Hg4O25Ta4Ti6 (space group P-1, No. 2), species: Hg, start: crystal
functional: r2SCAN+U
remark: the crystal is unstable
energy to give off solid Hg: -1.59 eV per Hg atom